Computed values

Tungsten substituting for zirconium in monoclinic zirconia (space group P2_1/c, no. 14) (charge -1, spin 3/2, about C1 symmetry, nucleus: Zr with 7 O at 2.05 to 2.27 Å, 3.18 Å from the atom with the most spin) was studied in HSE06, where its local spin population from Voronoi analysis equals 0.008 electrons, its integrated s spin density inside the atomic PAW sphere equals 0.002 electrons and its d-orbital spin population in the atom's PAW sphere equals 0.005 electrons.
A complex of nitrogen substituting for phosphorus and hydrogen at an interstitial site in zinc-blende indium phosphide (space group F-43m, no. 216) (charge 0, spin 1/2, about C3v symmetry, nucleus: In with 4 P at 2.55 to 2.56 Å, 4.07 Å from the atom with the most spin, mean of 3 alike) was studied in DD-PBE0 on HSE06 geometries, where its local spin population from Voronoi analysis equals 0.019 electrons.
Within PBEsol on HSE06 geometries, a complex of magnesium substituting for titanium and magnesium substituting for titanium in rutile titanium dioxide (charge -1, spin 1/2, about C1 symmetry, nucleus: Mg with 6 O at 1.90 to 2.07 Å, part of the defect, 2.07 Å from the atom with the most spin) (remark: this charge is never the stable one) is found to have a local spin population from Voronoi analysis of 0.000 electrons.
Vanadium substituting for yttrium in cubic yttrium oxide (charge -1, spin 3/2, on the Y site with 6 O at a mean 2.28 Å, about S6 symmetry, nucleus: Y with 6 O at 2.23 to 2.33 Å, 3.45 Å from the atom with the most spin, mean of 6 alike) was studied in DD-PBE0 on HSE06 geometries, where its local spin population from Voronoi analysis equals 0.001 electrons.